At the PBE+D3 level, Al2B2N3P in Cm (remark: doubtful: it includes the strain energy of another functional's geometry) shows an E_f of -0.7 eV atom⁻¹.
At the DFT-PBE level, Mn9AgIr2N3 in P-3m1 shows an E_f of -0.2 eV atom⁻¹.
According to DFT-PBE, Cs4Na3LiSi2O8 in P1 has an E_f of -2.0 eV atom⁻¹.
At the DFT-PBEsol level, HfSnGeSiO8 in Pmmm shows an E_f of -2.3 eV atom⁻¹.
According to DFT-PBE, a freestanding sheet of ordered PbSe0.625S0.375 has an E_f of -0.3 eV atom⁻¹.
At the PET-MAD-S 1.6 (machine-learned potential) level, TaNbWC3 in I4mm shows an E_f of -0.4 eV atom⁻¹.
At the DFT (LDA) level, Cd2AlGa3Se8 in C2 (remark: doubtful: it includes the strain energy of another functional's geometry) shows an E_f of -0.6 eV atom⁻¹.
According to WC, HfN in P63/mmc (remark: doubtful: it includes the strain energy of another functional's geometry) has an E_f of -1.9 eV atom⁻¹. When HfN (Fm-3m) is measured, the formation enthalpy is -371 kJ/mol.
According to DFT-PBE, In3Al2GaAs3Sb3 in Cm has an E_f of -0.2 eV atom⁻¹.
According to PET-OMat-S (machine-learned potential), Hf3N4 in I-43d has an E_f of -1.6 eV atom⁻¹.
According to r2SCAN+D3(BJ), MoSeS in C2/m has an E_f of -0.9 eV atom⁻¹.
According to DFT-PBE, Hf3ZrPt4Ge4 in P-43m (remark: doubtful: it includes the strain energy of another functional's geometry) has an E_f of -0.9 eV atom⁻¹.
At the DFT-PBE level, FeCo3B2 in Fmm2 shows an E_f of -0.3 eV atom⁻¹.
According to revPBE+D3(BJ), CaHgP in P-62m (remark: doubtful: it includes the strain energy of another functional's geometry) has an E_f of -0.6 eV atom⁻¹.
According to DFT-r2SCAN, LaPt5 in P6/mmm (remark: doubtful: it includes the strain energy of another functional's geometry) has an E_f of -0.8 eV atom⁻¹.
At the DFT-r2SCAN level, K2PtC2 in P-3m1 shows an E_f of -0.2 eV atom⁻¹.
According to DFT-r2SCAN, a freestanding sheet of TaMoTe2Se2 has an E_f of -0.6 eV atom⁻¹.
According to rev-vdW-DF2, Al2GaNb3N8 in Pm has an E_f of -0.9 eV atom⁻¹.
According to DFT-PBE, LaZn3O4 in P-43m has an E_f of -1.9 eV atom⁻¹.
According to DFT-PBEsol, a freestanding sheet of ZrSn3Se8 has an E_f of -0.5 eV atom⁻¹.
According to DFT-PBE, Ti3Nb3Al2C4 in P-3m1 has an E_f of -0.7 eV atom⁻¹.
At the PET-OMAD-S (machine-learned potential) level, Ta3Nb in Fm-3m shows an E_f of 0.0 eV atom⁻¹.
According to DFT-PBEsol, MoNiSi in F-43m has an E_f of 0.0 eV atom⁻¹.
At the DFT-PBE level, vacancy-ordered double perovskite Rb2HfCl6 in Fm-3m shows an E_f of -2.0 eV atom⁻¹.